First-principles data

1. Mg15BeSnSi15As32(01-1) surface (#1): r2SCAN meta-GGA surface energy 0.8 J/m²
2. ordered Ga0.5Al1.5O3(001) surface (#7): r2SCAN meta-GGA surface energy 1.7 J/m²
3. Cu3Sc2GaO6 (#193): HSE06 hybrid DFT theoretical least direct gap 3.47 eV
4. Ga2Ti4O9 (#15): r2SCAN meta-GGA density 4.20 g/cm³, energy above competing phases 65 meV/atom, cohesive energy 6.16 eV/atom
5. Mn2Pd (Immm), double counting: fixed, kelvin: 1000: r2SCAN+DMFT at 1000 K with a fixed double counting, paramagnetic paramagnet's gap by DMFT 0.0 eV, paramagnet's largest lasting local moment along one axis by DMFT 3.65 μB, largest instantaneous local moment along one axis by DMFT 3.79 μB
6. KBa4GeSe4 (#111): HSE06 hybrid DFT theoretical band gap 0.6 eV
7. CaMg3Ni2H8 (#4): r2SCAN meta-GGA volume 10 Å³ per atom
8. RbKNa2Bi2Si2O7(CO3)2 (P1): HSE06 hybrid DFT theoretical least direct gap 5.20 eV
9. BaGeSiO5 (#19), carriers: electrons: HSE06 hybrid DFT least vertical distance from the electrons' band to the next, near its edge, in HSE06, up to 5 eV 0.60 eV
10. Rh4Pd2Pt(0001) surface (#166): r2SCAN meta-GGA surface energy 1.5 J/m²
11. K6SrSi4O12 (C2/m): r2SCAN meta-GGA bulk modulus 37 GPa
12. Sc2Hf2GeSe8 (#12): r2SCAN meta-GGA mean surface energy of the equilibrium shape 0.22 J/m², share of the equilibrium shape on its main form of face 67 %, flatness of the equilibrium shape 4.39, elongation of the equilibrium shape 1.02, sphericity of the equilibrium shape 0.64, formation energy of a 5 nm particle -1.409 eV per atom
13. Th2N3H2 (#166): r2SCAN+D4 net magnetic moment 0.0 μB per atom
14. Li2ZnSiTe2Se2 (#7): r2SCAN+rVV10 formation energy -0.8 eV per atom
15. Tl4BaV2O8 (#166): r2SCAN meta-GGA formation energy -2.1 eV per atom
16. Mg2Cr3N5 (#36): HSE06 hybrid DFT theoretical band gap 0.0 eV
17. Ni7Pt4Te (P4/mmm): r2SCAN meta-GGA largest atomic moment 0.98 μB, magnetisation 0.37 T, size of the spin polarisation at Fermi level 41 %, lead of parallel spins over the best other order 88 meV per magnetic atom
18. Cu11As (P-3m1), (20-21) surface: r2SCAN meta-GGA work function 4.8 eV
19. Gd2YAl3Si2O10N2 (I41/a): r2SCAN meta-GGA (remark: the magnetic order is undecided) largest atomic moment 6.86 μB, magnetisation 0.00 T, lead of parallel spins over the best other order 0.0 meV per magnetic atom
20. La8O10F3 (#166): r2SCAN meta-GGA net magnetic moment 0.0 μB per atom
21. Na13Nb4O17 (P-1): r2SCAN meta-GGA formation energy -2.3 eV per atom
22. Sc2Si2Te3Se3 (P1): r2SCAN meta-GGA shear modulus 13 GPa, Young's modulus 31 GPa
23. NaMn2V2(PO4)3 (#15): r2SCAN+U theoretical least direct gap 1.61 eV
24. KAg2Au3 (#191): r2SCAN meta-GGA net magnetic moment 0.0 μB per atom
25. Li11AgF12 (#47): r2SCAN meta-GGA formation energy -3.0 eV per atom
26. Zr2O (#164), no spin: r2SCAN meta-GGA theoretical band gap 0.0 eV
27. Cs2PrTe2Br (P-3m1): r2SCAN+rVV10 (remark: 4f moments left out) net magnetic moment 0.0 μB per atom
28. Fe2Co2BAs2 (#87): r2SCAN meta-GGA largest atomic moment 2.41 μB, magnetisation 0.00 T, size of the spin polarisation at Fermi level 0.00 %, lead of parallel spins over the best other order -24.6 meV per magnetic atom
29. Cs6MgGe8 (Pa-3), (111) surface: r2SCAN meta-GGA surface energy 0.2 J/m²
30. Ta2WAu (P4/nmm): r2SCAN meta-GGA density 17.98 g/cm³, energy above competing phases 18 meV/atom, cohesive energy 6.92 eV/atom, states at Fermi level 0.52 per eV per atom
31. Bi4Sb3Br21 (#146): r2SCAN+rVV10 formation energy -0.7 eV per atom
32. HgSn13Se26 (#148): r2SCAN+rVV10 formation energy -0.4 eV per atom